First-principles data

r2SCAN run on alpha-GaN, phosphorus–sulfur defect pair (P_N–S_N), charge +1, C1 symmetry, local vibrational mode: the 2nd highest of 3, in a phonon gap (remark: its lab check passed, but had no case like this) finished: mode frequency (harmonic) = 483 cm^-1
PBEsol run on amorphous InGaZnO4 with 6.9 OH per nm², band of the Si-H stretch of SiH2 bonded to N and O (the lower in wavenumber of 2 such; one mode per cell) at the reacting site before the step O-H* + O-SiH2(NHtBu)* → (O)2SiH2* + tBuNH2 (earlier: SiH2(NHtBu)2 binds at O-H and loses NHtBu as tBuNH2), 1.2 nm² cell (remark: such values missed their lab check in r2SCAN+rVV10; one small patch, and a learned potential made the glass) finished: harmonic normal-mode frequency = 2106 cm^-1
rev-vdW-DF2 run on β-Si3N4(0001) surface terminated with 6.0 NH2 and 6.0 NH per nm², band of the antisymmetric N-H stretch of weakly hydrogen-bonded NH2 bonded to Si (3 modes per cell) at the reacting site before the step N-H* + RuCp2 → N-Ru(C5H5)* + CpH, in-plane cell area of 1.5 nm² (remark: such values missed their lab check in r2SCAN+rVV10) finished: ω_harm (intensity-weighted mean) = 3491 cm^-1
r2SCAN run on molybdenite (MoS2) (P6_3/mmc), rhenium–hydrogen defect pair (Re_Mo–H_i), 2H polytype, at the measured lattice, charge 0, Cs symmetry, local vibrational mode: the highest of 3, mainly a stretch of S-H finished: mode frequency (harmonic) = 2179 cm^-1, harmonic LVM frequency ω after D-for-H substitution at the defect = 1561 cm^-1, vibrational frequency in the harmonic approximation with one sulfur-32 atom 1.39 Å from the defect's hydrogen replaced by sulfur-34 = 2177 cm^-1
rev-vdW-DF2 run on Ir(111) covered by a quarter monolayer of fcc-hollow O in a (2×2) structure, band of the bend of OH bonded to two Ir (mixed with the skeletal bend at CH bonded to two C and Ru; the lower in wavenumber of 2 such; one mode per cell) at the reacting site after the step Ru(EtCp)2 → C14H17Ru* + H* (Ru(EtCp)2 dissociates at a C-H bond of an ethyl's CH3), in-plane cell area of 1.0 nm² (remark: such values missed their lab check in r2SCAN+rVV10; the product may have lower forms) finished: harmonic normal-mode frequency = 607 cm^-1
r2SCAN+rVV10 run on hydroxylated monoclinic HfO2(-111) with terminal and bridging OH densities of 2.3 and 2.3 nm⁻² respectively, band of the Mo-O stretch of O bonded to two Hf and Mo (mixed with the symmetric Hf-O stretch of O bonded to two Hf and Mo; one mode per cell) at the reacting site before the step O-MoF5* + H2O → O-MoF4(OH)* + HF (earlier: MoF6 binds at O-H and loses F as HF), in-plane cell area of 1.3 nm² (remark: such values missed their lab check in r2SCAN+rVV10; other bonds also changed, which the equation doesn't show) finished: harmonic normal-mode frequency = 701 cm^-1, harmonic frequency with H replaced by D = 702 cm^-1
PBEsol run on (101) surface of α-cristobalite SiO2 with 4.9 Q³ silanols/nm², band of the Si-O stretch of OH bonded to Si (mixed with the motion of the slab's own bonds; 3 modes per cell) at the reacting site after the step O-HfCl3* + O → O-HfOCl2* + Cl (earlier: HfCl4 binds at O-H and loses Cl as HCl), in-plane cell area of 1.6 nm² (remark: such values missed their lab check in r2SCAN+rVV10; the product may have lower forms) finished: ω_harm (intensity-weighted mean) = 973 cm^-1
r2SCAN+rVV10 run on otherwise clean Si(111)-2×2 with adatoms, loss peak (mostly the Ge-H stretch of GeH bonded to three Si) in the infrared difference spectrum (after less before, reacting groups only, field normal to the surface, 20 cm-1 line width) of the step Cl* + H* → HCl(g) (at an adatom and the nearest rest atom (Si-Cl and Ge-H)), in-plane cell area of 1.5 nm² (remark: the product may have lower forms) finished: harmonic normal-mode frequency = 2072 cm^-1
r2SCAN+rVV10 run on dimerized 2×1 (100) surface of Si0.5Ge0.5 with one hydrogen atom chemisorbed on each dimer atom, band of the antisymmetric Hf-N stretch of N bonded to two C and Hf (mixed with the rock of CH3 bonded to N; symmetric N-C stretch of CH3 bonded to N; 2 modes per cell) at the reacting site after the step Si-H* + Hf(NMe2)4 → Si-Hf(NMe2)3* + HNMe2, in-plane cell area of 1.2 nm² (remark: one random arrangement of the alloy; the product may have lower forms) finished: ω_harm (intensity-weighted mean) = 546 cm^-1, harmonic frequency with H replaced by D = 485 cm^-1
RPBE at r2SCAN's lattice run on 4H-SiC (P63mc), Mg on Si's site next to S on C's site, 4H polytype, charge 0, C3v symmetry, local vibrational mode: the highest of 3, mostly of atoms other than the defect's Mg, 2-fold degenerate (remark: may lie within the host's longitudinal optical band) finished: mode frequency (harmonic) = 970 cm^-1
PBEsol run on bare Ge(001)-2×1, band of the rock of AsH2 bonded to Ge (one mode per cell) at the reacting site after the step AsH3(g) → AsH2* + H* (at the two atoms of one dimer (bare Ge and bare Ge)), in-plane cell area of 2.6 nm² (remark: the product may have lower forms) finished: harmonic normal-mode frequency = 586 cm^-1
PBEsol run on 2H-WS2 (P6_3/mmc), carbon–vacancy defect pair (C_S–V_W), 2H polytype, at the measured lattice, charge -2, C1 symmetry, local vibrational mode: the highest of 4 finished: mode frequency (harmonic) = 765 cm^-1
rev-vdW-DF2 run on pristine Mo(110) slab, band of the rock of NH2 bonded to Mo and N (mixed with the twist of NH2 bonded to Mo and N; bend of NH bonded to two Mo and N; one mode per cell) at the reacting site after the step N2H4 → NHNH2* + H* (N2H4 dissociates at a bond to H), in-plane cell area of 1.1 nm² (remark: such values missed their lab check in r2SCAN+rVV10; the product may have lower forms) finished: harmonic normal-mode frequency = 562 cm^-1
HSE06 at r2SCAN's lattice run on zinc-blende GaAs (F-43m), Mg on Ga's site next to interstitial Li, charge 0, C2v symmetry, local vibrational mode: the 3rd highest of 6 finished: vibrational wavenumber in the harmonic approximation using a cell with 64 sites and a single k point = 365 cm^-1
r2SCAN+rVV10 run on pristine Ru(0001) slab, band of the in-plane vibration of H bonded to three Ru (2 modes per cell) at the reacting site after the step RuCp2 → C10H9Ru* + H* (RuCp2 dissociates at a C-H bond of a ring), in-plane cell area of 1.0 nm² (remark: such values missed their lab check in r2SCAN+rVV10; the product may have lower forms) finished: ω_harm (intensity-weighted mean) = 815 cm^-1, harmonic frequency with H replaced by D = 578 cm^-1
PBEsol at r2SCAN's lattice run on zinc-blende InP, phosphorus–phosphorus defect pair (P_In–P_In), charge -2, C1 symmetry, local vibrational mode: the 3rd highest of 10 found about its light atoms, mainly a stretch of P-P (remark: further local modes may be missing) finished: vibrational wavenumber in the harmonic approximation using a cell with 64 sites and a single k point = 408 cm^-1